First-principles data

amorphous SiO2 surface with 4.1 OH groups per nm², band of the rock of CH3 bonded to Si (mixed with the motion of the slab's own bonds; the 3rd highest in wavenumber of 3 such; one mode per cell) at the reacting site after the step O-H* + SiMe3Cl → O-SiMe3* + HCl, 1.5 nm² supercell / PBEsol (remark: not checked against measurements; one small patch, and a learned potential made the glass; the product may have lower forms; less sure, as it couples to atoms that were held; rough, from few k-points) / IR band intensity per simulation cell (sum over both field directions parallel to the surface): 160 km/mol